Simulation summary

| Compound | Symmetry | Case | Functional | Remark | Result |
|---|---|---|---|---|---|
| cubic STO | - | interstitial Cu atom (Cu<sub>i</sub>) | DD-RSH-CAM | a lower state may be missing; less sure for a partly filled d or f shell; this method missed its lab check | (3+/2+) level relative to the valence band maximum 0.71 eV; (3+/2+) level's depth below the conduction band minimum 3.56 eV; (2+/+) level relative to the valence band maximum 3.55 eV; (2+/+) level's depth below the conduction band minimum 0.71 eV |
| alpha-quartz SiO2 | P3221 | Ge on Si's site, net spin 0 μB at charge 0 and 1 μB at charge -1 | DD-r2SCAN | the same atoms are lower as another defect | (0/−) level relative to the valence band maximum 9.15 eV; (0/−) level's depth below the conduction band minimum 1.43 eV |
| YAl<sub>3</sub>N<sub>4</sub> | No. 8 | substitutional Zn impurity at the Y site (ZnY), atomically ordered alloy | r2SCAN with HSE06 band edges | the host's gap may be too narrow; this method missed its lab check | (+/0) level relative to the valence band maximum 0.76 eV; (+/0) level's depth below the conduction band minimum 2.95 eV; (0/−) level relative to the valence band maximum 1.39 eV; (0/−) level's depth below the conduction band minimum 2.32 eV |
| zinc telluride | No. 216 | substitutional Sb impurity at the Zn site (SbZn) | G0W0@r2SCAN + r2SCAN+rVV10 relaxation energies | spin-orbit coupling matters here, and is left out; a charge may not be stable; not converged with the cell's size; not checked against measurements | (2+/+) level relative to the valence band maximum 0.18 eV; (−/2−) level relative to the valence band maximum 2.46 eV |
| monoclinic gallium(III) oxide | - | interstitial Co atom (Co<sub>i</sub>) | HSE06 | a lower state may be missing; less sure for a partly filled d or f shell; a charge may not be stable; the carriers may be the host's own; the host's gap may be too narrow; this method missed its lab check | (4+/3+) level relative to the valence band maximum 0.22 eV; (4+/3+) level's depth below the conduction band minimum 4.01 eV |
| substrate-free 1L 2H-WS<sub>2</sub> with one Ni adatom | - | - | r2SCAN+rVV10 + SOC | such values missed their lab check | (+/0) level relative to the valence band maximum -0.25 eV; (+/0) level's depth below the conduction band minimum 1.96 eV; Fermi-level position of the +1/0 charge-state transition, with the vacuum level as zero -5.97 eV |
| extra Cu atom in porous organosilicate glass (SiCOH) with two methyl groups to three Si | - | ensemble mean over amorphous models, lowest-energy site in each | r2SCAN+rVV10 on r2SCAN geometries | not checked against measurements; the glass is a bond-switching model | (+/−) level relative to the valence band maximum 4.11 eV |
| monoclinic zirconium dioxide | - | interstitial Cu atom (Cu<sub>i</sub>) | r2SCAN with HSE06 band edges | a lower state may be missing; less sure for a partly filled d or f shell; the host's gap may be too narrow | (3+/2+) level relative to the valence band maximum 1.11 eV; (3+/2+) level's depth below the conduction band minimum 4.09 eV; (2+/+) level relative to the valence band maximum 2.37 eV; (2+/+) level's depth below the conduction band minimum 2.84 eV; (+/−) level relative to the valence band maximum 4.50 eV; (+/−) level's depth below the conduction band minimum 0.70 eV |